## N3 Y1 Zr2 (I4/mmm, No. 139)
r2SCAN with the coupling to phonons results
Sommerfeld coefficient γ (r2SCAN, SOC-corrected where applicable): 6.01 mJ/(mol K²)